Calculated properties

With DFT (PBEsol), we obtain for the (110) surface of CaZr4Zn5 (P4/mmm) (7.1 Å film) a calculated E_g of 0.00 eV.
With HSE06 hybrid DFT, we obtain for Y2ScIn3Se6 (C2/m) a calculated E_g of 1.01 eV.
Calculations on the (110) surface of BaCa3Ge2 (Pmc21) (8.6 Å film) with HISS+SOC yield a calculated E_g of 0.51 eV.
With HSEsol, we obtain for Ti₄Mo₃ (C2/m) a calculated E_g of 0.00 eV.
Calculations on ordered SiSe₀.₅S₀.₅ (P1) with DFT-LDA yield a calculated E_g of 0.21 eV.
With DFT (PBEsol), we obtain for a (110)-oriented film of Co₃Pt₂Al (~8 Å thick ({110} of the parent tetragonal lattice), outermost Al replaced by Mn) a calculated E_g of 0.00 eV.
With DFT (PBEsol), we obtain for Eu₂Ir₃Pt (R-3m) a calculated E_g of 0.00 eV.
Calculations on a (100)-oriented surface of B₃N₂P (I-4m2) (film thickness 5.5 Å) with HSE06 hybrid DFT yield a calculated E_g of 1.00 eV.